Simulation summary

Crystal & Space group & Case & Functional & Remark & CBM depth below vacuum [eV] & expt. \\
\hline
delafossite RhCuO$_{2}$ (11$\bar{2}$0) & R$\bar{3}$m & 6.1 Å film & PW91 & - & 4.27 & - \\
AlGa$_{2}$As$_{3}$ (010) & Imm2 & 6.1 Å film & DFT (PBE) & - & 4.86 & - \\
molybdenum sulfide selenide (MoSeS) & P$\bar{3}$m1 & two-dimensional crystal, 2 layers & HSE06@PBE & - & 4.24 & - \\
scheelite SrWO4 & I41/a & (001) surface, 5.9 Å film & HSE06@PBE & - & 1.92 & - \\
InAlO3 & R3c & (11-20) surface, 5.2 Å film & DFT (PBEsol) & - & 4.83 & - \\
ordered Hf$_{0.5}$Zr$_{0.5}$S$_{2}$ & C2/m & two-dimensional crystal, 1 layer & PBE+D3(BJ) & - & 5.25 & - \\
ordered WSe$_{1.5}$S$_{0.5}$ & Cm & two-dimensional crystal, 2 layers & DFT-LDA & doubtful & 4.03 & - \\
wurtzite cadmium sulfide (10$\bar{1}$0) & P6$_{3}$mc & 7.3 Å film & PBE+D3 & - & 4.37 & CdS (P63mc): electron affinity 4.5 eV (approximate value) \\
α-cristobalite silica (100) & P4$_{1}$2$_{1}$2 & 5.0 Å film & DFT (PBEsol) & - & 2.83 & SiO2 (amorphous): electron affinity 0.9 eV (300 K, approximate) \\
hafnium oxide (HfO$_{2}$) & - & film with its surfaces parallel to the (101) planes, about 9 Å thick, with S for the outermost O & DFT (PBEsol) & - & 4.71 & - \\
Ga$_{2}$AlIn$_{3}$P$_{3}$As$_{3}$ (010) & Cm & 6.1 Å film & r2SCAN+D3(BJ) & - & 4.77 & - \\
Cu4TiS4 & I-42m & (001) surface, 10.5 Å film & WC & - & 4.87 & - \\
scandium(III) telluride (Sc$_{2}$Te$_{3}$) & - & two-dimensional crystal & r2SCAN+rVV10 & - & 4.78 & - \\
silver fluorosulfate (AgSO$_{3}$F) & C2/m & two-dimensional crystal, 1 layer & HSE06@PBE & - & 4.02 & - \\
PtPdBr$_{4}$ & - & two-dimensional crystal & DFT-LDA & doubtful & 4.91 & - \\
V2MnCoSb2 & R3m & (11-20) surface, 8.3 Å film & DFT-LDA & doubtful & 4.27 & - \\